First-principles data

When a CdSe/Cd$_{0.3125}$Mg$_{0.6875}$Se$_{0.875}$Te$_{0.125}$ heterostructure on Zn$_{0.125}$Cd$_{0.875}$Se(001) is calculated with HSE06 + SOC, the electron barrier from the first layer into the second is 0.838 eV, the hole barrier from the first layer into the second is 0.221 eV, the theoretical first layer's gap is 1.37 eV and the theoretical second layer's gap is 2.43 eV. We ran r2SCAN+rVV10 on ZrMo$_2$O$_8$ (001) covered by LiBr (100) and found that its work of separation is 0.450 J/m², its shortest distance across is 1.95 Å and its interface dipole is -0.307 eV. When Fm-3m Al(100) on P-4m2 CdZnTe2(001) [zincblende (100)] is calculated with r2SCAN+rVV10 (remark: this method failed a lab check: work of separation), the work of separation is 0.590 J/m². We ran r2SCAN+rVV10 with HSE06 band edges on P63/mmc Tm(10-10) on Pa-3 PtP2(100) (remark: this method failed a lab check: a barrier's change between two metals on one substrate; 4f levels left out) and found that its electron barrier is 0.975 eV and its hole barrier is 0.782 eV. We ran r2SCAN+rVV10 on Sr$_4$P$_2$O (101) covered by MgO (100), coincidence cell 2 and found that its work of separation is 0.546 J/m², its shortest distance across is 2.60 Å and its interface dipole is 0.424 eV. We ran r2SCAN+rVV10 on Y$_3$Al$_5$O$_{12}$ (110) covered by BaMgF$_4$ (010) and found that its shortest distance across is 1.74 Å. We ran r2SCAN with hybrid band edges on the Y$_{0.9}$Zr$_{0.1}$O$_{0.94}$N$_{0.4}$/4H-SiC interface (remark: a learned potential made the glass) and found that its hole barrier is 0.678 eV. When Mn$_4$Fe$_{10}$AlB$_4$ (P-4m2) is calculated with r2SCAN meta-GGA, the formation energy is -0.20 eV/atom. When CaI$_2$ (0001) covered by Sc$_5$Si$_3$ (0001) is calculated with r2SCAN+rVV10 (remark: this method failed a lab check: work of separation), the work of separation is 0.475 J/m². When GeAsSe (001) covered by KAlF$_4$ (001) is calculated with r2SCAN+rVV10, the work of separation is 0.157 J/m², the shortest distance across is 3.46 Å and the interface dipole is -0.264 eV. When CaLuThB$_3$N$_6$ (P-1) (wavelength: 589) is calculated with HSE06 with independent particles, at long wavelengths, the long-wave refractive index by independent particles on HSE06's bands is 2.27 and the long-wave birefringence by independent particles on HSE06's bands is 0.121. We ran r2SCAN+rVV10 on P63/mmc BN(0001) on P63/mmc GaSe(0001) and found that its work of separation is 0.290 J/m², its shortest distance across is 3.47 Å and its interface dipole is -0.170 eV. When a β-Al$_{0.25}$In$_{0.25}$Ga$_{1.5}$O$_3$/β-Al$_{0.5}$Ga$_{1.5}$O$_3$ heterostructure on β-Ga$_2$O$_3$(010) is calculated with a dielectric-dependent hybrid + SOC, the electron barrier from the first layer into the second is 0.469 eV, the theoretical first layer's gap is 5.02 eV and the theoretical second layer's gap is 5.44 eV. When P6/mmm ScB2(0001) on Fm-3m HfO2(111), fit 2 is calculated with r2SCAN+rVV10, the shortest distance across is 2.05 Å and the interface dipole is 0.718 eV. When zinc-blende BN (110) covered by Bi$_2$GeO$_5$ (100) is calculated with r2SCAN+rVV10, the work of separation is 1.68 J/m², the shortest distance across is 1.47 Å and the interface dipole is -1.51 eV. We ran r2SCAN+rVV10 on Lu (0001) covered by Pt (111) and found that its work of separation is 5.68 J/m², its shortest distance across is 2.55 Å and its contact potential is 2.27 eV.